We ran LC-ωPBE-D3(BJ)/SMD//B3LYP-D4 on the aqueous cleavage of the Zr-O bond of Zr(OH)F2-OZr(OH)3 (a cluster model of ZrO2) by F⁻ (3 further explicit waters, etchant at 1 mol/L, a path on which the metal first binds the new group) (remark: this method missed its lab check; the metal has fewer neighbors than in many solids, so may react far more easily than its film; the metal may hold too few waters; ωB97M-V's barriers on metals are below measured ones; forms with a further bridge, which can be much lower, were left out) and found that its Δ‡G at 25 °C (greatest increase from the reactants or any preceding local minimum) is 66.4 kJ/mol and its log10 of the reaction rate per bond in 1/s from the Eyring equation at 25 °C with 1 M etchant is 1.2.